compound, case, theory, remark, ΔG of the product complex vs. separated reactants (25 °C) [kJ mol⁻¹]
aqueous oxidation of the Si-Si bond of SiH2(NH2)-SiH3 (a cluster model of silicon-rich nitride) by HO2⁻, "3 more waters included explicitly, 1 mol dm⁻³ etchant, oxidation proceeds stepwise", DLPNO-CCSD(T)/CBS//B3LYP-D4 plus ωB97M-V/SMD solvation, this method missed its lab check, -539.3
HF-mediated In–P bond scission in the InP model cluster In(OH)₂(H₂O)-PH₂ in water, "3 additional explicit water molecules, 1 M etchant, pathway in which the metal first binds the incoming group", DLPNO-CCSD(T)/CBS//B3LYP-D4 plus ωB97M-V/SMD solvation, this method missed its lab check; includes the metal's uptake of water; the metal may hold too few waters, -0.5
"aqueous Si(OH)F₂-GeH₃ + OH⁻ reaction (Si–Ge cleavage, SiGe cluster model)", "3 added explicit waters, c(etchant) = 1 mol/L, along the associative path", r²SCAN-D4/SMD//B3LYP-D4, this method missed its lab check, -142.8
HF₂⁻/NH₄⁺ attack on the Si–O bond of Si(NH₂)(OH)₂–OSiH₃ (SiON cluster model) in water, "with 3 extra water molecules treated explicitly, 1 mol L⁻¹ preassembled etchant, via an associative pathway", r²SCAN-D4/SMD//B3LYP-D4, this method missed its lab check, -28.6
Ge–O bond cleavage in GeH₂(GeH₃)–OH (germanium cluster model) by HF in aqueous solution, "3 added explicit waters, c(etchant) = 1 mol/L, along the associative path", PBE0-D3(BJ)/SMD//B3LYP-D4, this method missed its lab check, 17.0
the aqueous cleavage of the Si-Sb bond of SiF3-SbH2 (a cluster model of antimony-doped silicon) by OH⁻, "3 further explicit waters, etchant at 1 mol/L, associative path", ωB97M-V/C-PCM//B3LYP-D4, this method missed its lab check, -160.1
HBr-mediated Ga–Sb bond scission in the GaSb model cluster Ga(OH)₂(H₂O)-SbH₂ in water, "via initial addition of the incoming ligand to the metal, 1 M etchant as a preformed complex, 3 added explicit waters", PBE0-D3(BJ)/SMD//B3LYP-D4, this method missed its lab check; includes the metal's uptake of water; the metal may hold too few waters, -19.1
aqueous cleavage of the Si-O bond of Si(OSi(OH)3)2(OH)-OSi(OH)3 (a cluster model of SiO2) by H3PO4, "3 added explicit waters, c(etchant) = 1 mol/L, along the associative path", PBE0-D3(BJ)/SMD//B3LYP-D4, this method missed its lab check, 13.1
Ga–P bond oxidation in Ga(OH)₂(H₂O)-PH₂ (GaP cluster model) by aqueous H₂O₂, "2 more waters included explicitly, 1 mol dm⁻³ etchant, oxidation proceeds stepwise", r²SCAN-D4/SMD//B3LYP-D4, this method missed its lab check; includes the metal's uptake of water; the metal may hold too few waters, -352.6
the aqueous cleavage of the Si-O bond of SiF3-OSi(OH)3 (a cluster model of SiO2) by acid hydrolysis with H3O⁺, "1 further explicit water, etchant at 1 mol/L, associative path", LC-ωPBE-D3(BJ)/SMD//B3LYP-D4, "this method missed its lab check; with so few waters the separated reactants lie too high, so the etchant seems too reactive", 57.2
the aqueous cleavage of the Sc-N bond of ScF2(H2O)-NHSc(OH)2(H2O) (a cluster model of ScN) by HF2⁻, "3 further explicit waters, etchant at 1 mol/L, a path on which the metal first binds the new group", LC-ωPBE-D3(BJ)/SMD//B3LYP-D4, "this method missed its lab check; includes the metal's uptake of water; the metal may hold too few waters; forms with a further bridge, which can be much lower, were left out", -194.9
cleavage of the Ge–Ge bond in Ge(GeH₃)(OH)₂-GeH₃ (Ge cluster model) by F⁻ in aqueous solution, "no extra explicit H2O, [etchant] = 1 M, associative mechanism", PBE0-D3(BJ)/SMD//B3LYP-D4, "this method missed its lab check; with so few waters the separated reactants lie too high, so the etchant seems too reactive", -1.0
the aqueous cleavage of the Si-N bond of SiCl(OH)2-NHSiH3 (a cluster model of nitride with leftover Cl) by HF2⁻ with NH4⁺, "3 further explicit waters, etchant at 1 mol/L, its parts already together, associative path", ωB97M-V/C-PCM//B3LYP-D4, this method missed its lab check, -52.2
Si–O bond cleavage by H2O in the tin silicate cluster SiF₃-OSn(OH)₃ in aqueous solution, "3 additional explicit water molecules, pure water, associative mechanism", ωB97M-V/SMD//B3LYP-D4, "this method missed its lab check; includes the metal's uptake of water; the metal may hold too few waters; forms with a further bridge, which can be much lower, were left out", -36.6